When a freestanding (011)-oriented antipolar Pbca Hf0.5Zr0.5O2 thin film with a thickness of 12 cation layers (indexed on a 10.0 × 5.2 × 5.1 Å cell, Hf and Zr in alternate planes, bare) is calculated with r2SCAN+rVV10 (remark: not checked against measurements), the surface stress along the 7.29 Å cell edge (tensile positive) is 5.54 N/m, the diagonal component of the surface stress tensor perpendicular to the 7.29 Å lattice vector (tension taken as positive) is -0.68 N/m and the magnitude of the surface shear stress along the 7.29 Å cell edge is 1.65 N/m.